Crystal; System; Theory; Remark; Result
gaseous CoMe(CO)3; name: tricarbonyl(methyl)cobalt; CCSD(T)//ωB97X-D3(BJ); "not checked against measurements; spin-contaminated"; vertical detachment energy (VDE) of the anion 2.46 eV
loss of one H from adsorbed AlH3(N(CH3)3) to adsorbed AlH2(N(CH3)3) plus adsorbed H on the Mo(110) surface precovered with 8.0 Cl per nm²; 1.12 nm² cell; harmonic transition-state theory on optB88-vdW//rev-vdW-DF2; "the same calculation in rev-vdW-DF2 missed its lab check on clean surfaces' barriers; the layer rearranges into a higher form than its reference, and a lower one may exist; it may split as it lands; the barrier may be too high, as the path starts above the reactants' lowest state; the saddle has no imaginary mode on a rigid slab; may be too fast, as any rise to the separated fragments isn't counted"; "log₁₀ of the forward rate constant kf (s⁻¹) at 200 °C 8.0; log₁₀ of the forward rate constant kf (s⁻¹) at 300 °C 8.9; log₁₀ of the forward rate constant kf (s⁻¹) at 400 °C 9.5"